[ωB97X-D3(BJ)] product complex of the gas-phase silylation Rh(acac)3 + SiH4 → Rh(SiH3)(acac)2 + Hacac, singlet; Hacac: acetylacetone (enol), acac: acetylacetonate: Rh-O distance (bond that the reaction breaks) = 4.98 Å, Rh-O Mayer bond order (bond that the reaction breaks) = 0.00, H-Si distance (bond that the reaction breaks) = 4.06 Å, H-Si Mayer bond order (bond that the reaction breaks) = 0.00, Rh-Si distance (bond that the reaction forms) = 2.25 Å, Rh-Si Mayer bond order (bond that the reaction forms) = 1.12
[r²SCAN ΔSCF on HSE06 geometries] Al0.25Ga0.75As grown pseudomorphically on GaAs(001), As atom (bonded to 4 Ga at 2.45 to 2.46 Å; 9.2 Å into the GaAs from the interface) in a stack (remark: atoms' shifts narrowly missed their lab check; one small model of the interface; the alloy is an ordered stand-in): core-level As 3d binding-energy shift (relative to the mean line inside the GaAs) = 0.00 eV
[DFT (r2SCAN)] Ga-Zn-O in the amorphous phase (Ga:Zn at. ratio 1:2), O atom (bonded to 1 Ga and 2 Zn; 3.62 Å from the defect) at an O vacancy (charge +2; the missing O was bonded to 4 Zn; nearest metals Zn at 2.2 Å, Zn at 2.6 Å, Zn at 3.0 Å, Ga at 3.1 Å and Zn at 3.2 Å) (remark: not checked against measurements; a learned potential made the glass; without the cell's charged background, about 0.2 eV higher per unit of positive charge; with the core hole its sign may differ): initial-state O 1s binding-energy shift (relative to its element's mean in the defect-free film) = -0.80 eV, initial-state O 1s binding-energy shift (relative to the same atom without the defect) = -0.04 eV
[RPBE//rev-vdW-DF2] the reaction WCl5* → WCl4* + Cl* on Si-terminated tetragonal WSi2(112) precovered with 14.5 Si per nm², 1.24 nm² cell (remark: this method puts whole depositions too far uphill; the surface itself rearranges; an adsorbed state may be short-lived; the search may have missed a lower arrangement of the layer): reaction energy (each species adsorbed separately) = -1.15 eV
[PBE0-D3(BJ)//ωB97X-D3(BJ)] gas-phase DEA reaction SiH3(NSi2H6) + e⁻ → SiH2(NSi2H6) + H⁻ (remark: not checked against measurements): thermochemical threshold energy at 0 K = 3.09 eV
[ωB97M-V//r²SCAN+rVV10] Zr(NMe2)4 adsorbed on Si(100)-(2×1), with one H on each dimer atom, 0.85 intact molecules per nm² (remark: not checked against measurements): adsorption energy (negative if bound) = -0.81 eV
[rev-vdW-DF2] CH3CCHC(CH)O adsorbed on Mo(321) (remark: this method missed its lab check): formation energy (against CH4(g), H2O(g) and H2(g)) = 2.95 eV
[r²SCAN+rVV10//rev-vdW-DF2] AlH adsorbed on the (110) facet of Al3Ti with Al as the terminating layer (remark: the same calculation in rev-vdW-DF2 missed its lab check): formation energy (against Al(s) and H2(g)) = -0.17 eV
[DFT (r2SCAN)] Lu-doped rocksalt AlN with 33.3% of the cation sites substituted, zero external stress, random alloy modelled by one Al32Lu16N48 SQS (remark: not checked against measurements): lattice constant a = 4.344 Å
[DD-r²SCAN] polar orthorhombic HfO2 (space group Pca2_1), V_{Hf}–H_{i} center, energetically preferred configuration in each charge state (remark: not checked against measurements): lowest principal value of the elastic dipole (positive if it expands the crystal) (charge -1, Fermi level at the valence band top) = -1.9 eV, middle principal value of the elastic dipole (positive if it expands the crystal) (charge -1, Fermi level at the valence band top) = 7.8 eV, highest principal value of the elastic dipole (positive if it expands the crystal) (charge -1, Fermi level at the valence band top) = 15.3 eV
[ωB97X-D3(BJ)] protolysis transition state (NbF5 + (CH3)2NNH2 → Nb(CH3N(CH3)NH)F4 + HF, gas phase), S = 0 pathway: H-F distance (forming bond) = 1.16 Å, H-F Mayer bond order (forming bond) = 0.49
[DFT (r2SCAN)] polar orthorhombic (Pca2_1) HfO2, Y on 6.25% of cation sites, Ti on 3.12% of cation sites, compensating O vacancies on 1.56% of O sites, zero external stress, random alloy modelled by one Hf29Y2TiO63 SQS: mean static permittivity (at fixed strain) = 22.9, static permittivity along the long axis a (at fixed strain) = 19.6, static permittivity along b (at fixed strain) = 23.9, static permittivity along the polar axis c (at fixed strain) = 25.2
[r²SCAN+rVV10] tetragonal P42/nmc ZrO2 with Ba substituting 3.12% of the cation sites and charge-compensating vacancies on 1.56% of the O sites, epitaxially strained to the (111) plane of the polar phase at -1% biaxial strain, in its own lowest-energy orientation, single Zr31BaO63 SQS: volume per cation site = 33.93 Å³, mean in-plane stress (positive if tensile) = -0.8 GPa
[LAK on r²SCAN geometries] melt-quenched amorphous InGaZnO4 (quench rate 270 K/ps), Zn atom (bonded to 4 O; 3.62 Å from the defect) at interstitial H (charge -1; as a hydroxyl; nearest metals Ga at 2.4 Å, In at 2.5 Å, Zn at 2.6 Å, In at 2.7 Å and Zn at 2.7 Å) (remark: such values missed their lab check; a learned potential made the glass; it may ionize in a larger cell; metals trap two of the electrons, and in HSE06 such forms are almost never as stable as charge +1; includes a lasting rearrangement of the glass): quadrupole coupling C_Q of ⁶⁷Zn = -24.2 MHz
[transition-state theory with Eckart tunneling on ωB97M-V//ωB97X-D3(BJ)] gas-phase oxidative addition Pt(CH3)2(cod) + SiH4 → PtH(SiH3)(CH3)2(cod), cod: 1,5-cyclooctadiene (remark: this method missed its lab check on rates; may be far slower at low pressure): log10 of the rate constant in cm³ molecule⁻¹ s⁻¹ (100 °C, high-pressure limit) = -22.9, log10 of the rate constant in cm³ molecule⁻¹ s⁻¹ (200 °C, high-pressure limit) = -21.0, log10 of the rate constant in cm³ molecule⁻¹ s⁻¹ (300 °C, high-pressure limit) = -19.7, log10 of the rate constant in cm³ molecule⁻¹ s⁻¹ (400 °C, high-pressure limit) = -18.8
[HSE06 on r²SCAN geometries] GaP (space group F-43m), shear displacement of 1/2[1-10] across the (111) slip plane, shuffle set, 3% compressive strain normal to the slip plane, including work against the constant normal stress (remark: not checked against measurements): unstable stacking fault energy (relaxed only along the normal) = 1587 mJ/m²